First-principles data

Crystal; System; Method; Remark; Result
Si-O bond breaking by OH⁻(aq) in SiO2 modeled as a SiF3-OSi(OH)F2 cluster; 3 further explicit waters, etchant at 1 mol/L, associative path; ωB97M-V/C-PCM//B3LYP-D4; "this method missed its lab check; the change with temperature is unreliable"; log10(k_Eyring/s⁻¹) per bond at 80 °C with 1 mol/L etchant 3.2
gas-phase dissociative electron attachment e⁻ + W(CO)(NH3) → W(NH3)⁻ (as loosely held pieces) + CO; -; B2GP-PLYP-D3(BJ)//ωB97X-D3(BJ); not checked against measurements; thermodynamic threshold energy at 0 K 1.59 eV